DFT results

| compound | symmetry | case | theory | result |
|---|---|---|---|---|
| Ag4ScLu3 | No. 229 | - | PET-MAD-S 1.6 (machine-learned potential) | volume per atom 21.5 Å3/atom |
| Mn2NiHgAl4 | Pmmm | on the lattice of Mn2NiZnAl4 | DFT-PBEsol | density of states N(E) averaged over approximately E_F ± 0.2 eV 0.533 states/eV per atom; electron spin polarization in an energy window around E_F -29.64 %; maximum site-projected spin moment 2.188 μB |
| Nb2TaV3C6 | No. 174 | - | PET-OMat-S (machine-learned potential) | heat of formation -0.03 eV per atom |
| W2SeTe3 | No. 156 | (0001) plane strained biaxially by -2.4%, remaining dimensions unchanged | HSE06@PBE | theoretical band gap 1.09 eV |